With revPBE, we obtain for a sheet of NbS2 a density of electronic states g(E) within roughly 0.2 eV on either side of the Fermi level of 0.909 states/eV per atom.
With PBEsol, we obtain for GaAlO3 in R3c, rhombohedral (+0.5% axial strain in the [1-100] direction) a strain energy of 0.248 meV/atom and a tension-positive uniaxial stress of 1.674 GPa.